DFT results

* Al4CO4 (space group Cmc21, no. 36), Pb(Al) defect (site 3 of 3), 3.12% Pb doping: HSE06 calculated largest gap near E_F 1.684 eV, calculated energy separation between the highest filled and lowest empty states 1.682 eV, net spin magnetisation per cell 1 μ_B, maximum atom-resolved spin moment 0.303 μ_B